Computed values

NbReS8V2 [P3m1] by PBE+D3(BJ) -> density 5.171 g/cm³, mean distance to the nearest neighbour 2.384 Å, lattice constant a 3.195 Å, lattice constant c 23.15 Å, mean distance from the V site to its 6 nearest neighbours 2.354 Å
Ag3BrI2 [P-6m2] by PBE -> density 6.411 g/cm³, mean distance to the nearest neighbour 3.020 Å, lattice constant a 4.303 Å, lattice constant c 10.62 Å, mean distance from the Ag site to its first shell of neighbours 3.069 Å